Simulation summary

Q: What does PBEsol on HSE06 geometries give for substitutional Sc on the Sn site (Sc_{Sn}) in rutile SnO2 (charge 0, spin 1/2, about Cs symmetry, nucleus: Sn with 6 O at 2.00 to 2.16 Å, 2.16 Å from the atom with the most spin) (remark: the isotropic part lacks core polarization)?
A: The isotropic component of the tin-119 hyperfine tensor is 132 MHz and the anisotropic ¹¹⁹Sn hyperfine coupling constant b (A∥ = a + 2b) is 2.82 MHz.